Computed values

At the LAK on r²SCAN geometries level, a Ga atom (bonded to 4 O at 1.84 to 1.89 Å) (the lower in coupling of 2 such) in amorphous gallium-zinc oxide (2:1 Ga:Zn) (quenched structure 4, no defects) (remark: such values missed their lab check; a learned potential made the glass) shows a quadrupole coupling C_Q of ⁷¹Ga of 9.9 MHz.
At the HSE06 on r²SCAN geometries level, a Ga atom (bonded to 4 O; 3.82 Å from the defect) at an O vacancy (charge 0; the missing O was bonded to 3 Ga; nearest metals Ga at 1.5 Å, Ga at 1.5 Å, Ga at 3.4 Å, Ga at 3.7 Å and Ga at 3.7 Å) in amorphous In-Ga oxide (In:Ga = 1:5) (remark: such values missed their lab check; a learned potential made the glass; includes a lasting rearrangement of the glass) shows a quadrupole coupling C_Q of ⁷¹Ga of 23.7 MHz.
At the r²SCAN with semicore states level, a Ga atom (bonded to 5 O at 1.91 to 2.03 Å) in a-Ga2O3 (quenched structure 6, no defects) (remark: such values missed their lab check; a learned potential made the glass) shows a quadrupole coupling C_Q of ⁷¹Ga of 17.6 MHz.
According to HSE06 on r²SCAN geometries, a Ga atom (bonded to 4 O; 3.00 Å from the defect) at an O vacancy with one H 2.4 Å away (charge -1; as H on metal; the missing O was bonded to 3 Ga; the metals nearest to the vacant site are Ga at 1.5 Å, Ga at 1.7 Å, Ga at 2.1 Å, Ga at 3.1 Å and Zn at 3.4 Å) in amorphous gallium-zinc oxide (5:1 Ga:Zn) (remark: such values missed their lab check; a learned potential made the glass; metals trap two of the electrons) has a quadrupole coupling C_Q of ⁷¹Ga of -19.6 MHz.
At the DFT (r2SCAN) level, a Ga atom (bonded to 4 O; 3.69 Å from the defect) at an O vacancy (charge +2; the missing O was bonded to 3 Ga; nearest metals Ga at 2.0 Å, Ga at 2.1 Å, Ga at 2.2 Å, In at 3.2 Å and Ga at 3.7 Å) in amorphous indium-gallium oxide (1:2 In:Ga) (remark: such values missed their lab check; a learned potential made the glass; includes a lasting rearrangement of the glass) shows a quadrupole coupling C_Q of ⁷¹Ga of -20.9 MHz and a field-gradient asymmetry η of 0.38.
According to r²SCAN with semicore states, a Ga atom (bonded to 5 O at 1.88 to 2.11 Å) in amorphous In-Ga-Zn-O (In:Ga:Zn = 3:2:1) (quenched structure 3, no defects) (remark: such values missed their lab check; a learned potential made the glass) has a quadrupole coupling C_Q of ⁷¹Ga of 5.7 MHz.
At the r²SCAN with semicore states level, a Ga atom (bonded to 4 O at 1.79 to 1.93 Å) in amorphous gallium-zinc oxide (1:1 Ga:Zn) (quenched structure 4, no defects) (remark: such values missed their lab check; a learned potential made the glass) shows a quadrupole coupling C_Q of ⁷¹Ga of -28.3 MHz.
According to r²SCAN with semicore states, a Ga atom (bonded to 4 O at 1.85 to 1.90 Å) in amorphous indium-gallium oxide (1:1 In:Ga) (quenched structure 6, no defects) (remark: such values missed their lab check; a learned potential made the glass) has a quadrupole coupling C_Q of ⁷¹Ga of -15.7 MHz.
At the LAK on r²SCAN geometries level, a Ga atom (bonded to 4 O at 1.83 to 1.89 Å) in amorphous In-Ga-Zn-O (In:Ga:Zn = 1:2:1) (quenched structure 7, no defects) (remark: such values missed their lab check; a learned potential made the glass) shows a quadrupole coupling C_Q of ⁷¹Ga of 9.1 MHz.
According to LAK on r²SCAN geometries, a Ga atom (bonded to 5 O at 1.84 to 2.14 Å) in amorphous Ga-Zn oxide (Ga:Zn = 1:2) (defect-free, quenched sample 5) (remark: such values missed their lab check; a learned potential made the glass) has a quadrupole coupling C_Q of ⁷¹Ga of -23.7 MHz.
According to LAK on r²SCAN geometries, a Ga atom (bonded to 4 O at 1.82 to 1.86 Å) in amorphous In-Ga-Zn oxide (In:Ga:Zn = 2:3:1) (defect-free, quenched sample 3) (remark: such values missed their lab check; a learned potential made the glass) has a quadrupole coupling C_Q of ⁷¹Ga of 10.1 MHz.
At the DFT (r2SCAN) level, a Ga atom (bonded to 5 O; to 4 O without the defect; 2.54 Å from the defect) (the higher in coupling of 2 such) at interstitial H (charge -1; as a hydroxyl; nearest metals Ga at 2.4 Å, Zn at 2.4 Å, Ga at 2.5 Å, Ga at 2.5 Å and In at 2.8 Å) in amorphous In-Ga-Zn-O (In:Ga:Zn = 1:4:1) (remark: such values missed their lab check; a learned potential made the glass; metals trap two of the electrons, and in HSE06 such forms are almost never as stable as charge +1) shows a quadrupole coupling C_Q of ⁷¹Ga of 25.9 MHz and a field-gradient asymmetry η of 0.77.